Computed values

LaCl3(10-10), ligand transfer Cl* + HI → I* + HCl, which hands I to a top La atom (originally bonded to 8 Cl), 1.96 nm² cell by r²SCAN+rVV10 => new iodine–lanthanum bond length in the product 3.32 Å